Simulation summary

Task: estimate the DFT (r2SCAN) result for Al on Si's site next to B on Si's site in diamond cubic Si in Fd-3m (in its lowest form at each charge).
Answer: defect relaxation volume for q = 0 -11.5 Å3, rate of change of formation energy with (001) in-plane biaxial tensile strain at charge 0 88 meV/%, lowest slope of formation energy vs. tensile strain among defect orientations, uniaxial stress along [110], charge 0 -3 meV/% and maximum ∂E_form/∂ε over orientations, uniaxial tension along [110] with lateral relaxation, charge state 0 85 meV/%

Task: estimate the CCSD(T)//ωB97X-D3(BJ) result for the electron-impact fragmentation of WBr5 gas into the cation WBr4⁺ and the atomic anion Br⁻ (remark: not checked against measurements).
Answer: thermodynamic threshold energy at 0 K 6.55 eV

Q: What does transition-state theory on HSE06-D3(BJ)//r2SCAN+rVV10 give for the reaction Hf-N-H* + SiH2I2 → Hf-N-SiH2I* + HI (next cycle's ligand exchange; following N-H* + HfCl4 → N-HfCl3* + HCl and then N-HfCl3* + NH3 → N-HfCl2(NH2)* + HCl and then N-HfCl2(NH2)* + NH3 → N-HfCl(NH2)2* + HCl and then N-HfCl(NH2)2* + NH3 → N-Hf(NH2)3* + HCl; the grafted Hf is bonded to one N and two NH2 of the surface) on β-Si3N4(0001) bearing 6.0 NH2 groups and 6.0 NH groups per nm² (1.50 nm² cell) (remark: r2SCAN+rVV10 missed its lab check on barriers; a higher saddle may lie on the way)?
A: The base-10 logarithm of the rate constant (s⁻¹) at 100 °C, with the adsorbed state as the initial state is -10.1, the base-10 logarithm of the rate constant (s⁻¹) at 200 °C, with the adsorbed state as the initial state is -5.3, the base-10 logarithm of the rate constant (s⁻¹) at 300 °C, with the adsorbed state as the initial state is -2.1 and the base-10 logarithm of the rate constant (s⁻¹) at 400 °C, with the adsorbed state as the initial state is 0.1.

Q: What does rev-vdW-DF2 give for CH3CH2CH2 adsorbed on the N/Ti-terminated TiN(100) surface?
A: The shortest interfacial C–Ti bond, adsorbate C to surface Ti is 2.20 angstrom and the carbon–carbon bond length in the adsorbate is 1.53 angstrom.